According to r2SCAN, a Ga atom (with a share of the trapped electrons; neighbours O at 1.88, 1.89 and 1.91 Å; nearest metal In at 2.79 Å; 3.29 Å from the defect) at interstitial H (charge -1; as a hydroxyl; nearest metals Ga at 2.6 Å, Zn at 2.6 Å, Zn at 2.8 Å, In at 2.9 Å and In at 3.1 Å) in amorphous InGaZnO4 (remark: not checked against measurements; a learned potential made the glass; metals trap two of the electrons, and in HSE06 such forms are almost never as stable as charge +1; without the cell's charged background, about 0.2 eV higher per unit of positive charge; with the core hole its sign may differ) has an initial-state Ga 1s binding-energy shift (relative to its element's mean in the defect-free film) of -0.01 eV and an initial-state Ga 1s binding-energy shift (relative to the same atom without the defect) of 0.08 eV.
According to binary-encounter-Bethe (BEB) theory on Hartree-Fock orbitals with an ωB97M-V threshold, gaseous AlH(NH3) (name: amminehydridoaluminium) (remark: not checked against measurements) has a total electron-impact ionization cross section at 50 eV of 8.20 Å², a total electron-impact ionization cross section at 70 eV of 7.91 Å², a total electron-impact ionization cross section at 100 eV of 7.17 Å², a total electron-impact ionization cross section at 200 eV of 5.20 Å², a total electron-impact ionization cross section at 500 eV of 2.87 Å² and a total electron-impact ionization cross section at 1000 eV of 1.70 Å².